Computed values

| compound | space group | method | remark | m_h* along the heaviest direction [m₀] |
|---|---|---|---|---|
| Mg9Zn2GaSe12 | Cm | DFT-r2SCAN | or more | 50 |
| Sr16Ag2Zr3Ti11O48 | P1 | DFT-r2SCAN | or more | 50 |